When interstitial F at the Σ9 (221)[1-10] symmetric tilt grain boundary in fluorite CoSi2 (1 solute atom per 1.27 nm²) is calculated with RPBE (remark: not checked against measurements; the two sides sheared, so it depends on the coverage), the segregation energy from its most stable form, which pushes one Co off its site into an interstice, in bulk CoSi2 (negative if bound) (most stable site) is -0.46 eV.